antiferrodistortive TiSrO3, strontium–oxygen divacancy (VSr–VO), charge +1, spin 1/2, on the O site with 4 Sr and 2 Ti at a mean 2.49 Å, about C1 symmetry, nucleus: Ti with 5 O at 1.76 to 1.93 Å, 1.93 Å from the atom with the most spin; HSE06 (remark: this charge is never the stable one; some of the distortion may be the host's own); smallest-magnitude principal value of the ⁴⁷Ti hyperfine tensor 5.55 MHz; principal titanium-47 hyperfine parameter of intermediate magnitude 5.83 MHz; largest-magnitude principal value of the ⁴⁷Ti hyperfine tensor 5.97 MHz; core spin-polarisation contribution to the ⁴⁷Ti Fermi contact term -2.08 MHz
anatase TiO2 [I41/amd], Al at the Ti position (AlTi), charge +1, spin 1, about Cs symmetry, nucleus: Ti with 6 O at 1.85 to 2.10 Å, 2.1 Å from the atom with the most spin; HSE06 (remark: a lower, rearranged state exists); smallest-magnitude principal value of the ⁴⁷Ti hyperfine tensor 1.47 MHz; principal titanium-47 hyperfine parameter of intermediate magnitude 1.74 MHz; largest-magnitude principal value of the ⁴⁷Ti hyperfine tensor 1.82 MHz; core spin-polarisation contribution to the ⁴⁷Ti Fermi contact term -0.59 MHz